Calculated properties

An O atom (bonded to 1 In and 2 Ga; 3.88 Å from the defect) at interstitial H (charge -1; as a hydroxyl; nearest metals In at 2.6 Å, In at 2.7 Å, In at 2.9 Å, Ga at 3.1 Å and In at 3.3 Å) in low-density amorphous structure of InGaZnO4 at 5.53 grams per cubic centimetre was studied in r²SCAN (remark: such values missed their lab check; a learned potential made the glass; metals trap two of the electrons, and in HSE06 such forms are almost never as stable as charge +1), where its nuclear quadrupole coupling constant C_Q of ¹⁷O equals 5.06 MHz and its η (EFG) equals 0.82.